PET-OMat-S (machine-learned potential) run on GdRu2B2 (space group Fddd), (010) surface, 4.4 Å film finished: surface energy γ = 2.0 J/m^2
r²SCAN run on trigonal Ba3 Fe3 O14 Si2 Ta1 (space group P321), neutral silicon vacancy (V_Si), 46-atom supercell, referenced to the pure elements (remark: not the ground state) finished: formation energy = 11.8 eV
LDA run on Sc2ZrIn (space group I-4m2), (100) surface, 8.7 Å film finished: vacuum work function = 3.1 eV
PET-OMAD-S (machine-learned potential) run on Rh2InP (space group Pmmn), (100) surface, 3.5 Å film finished: surface energy γ = 1.3 J/m^2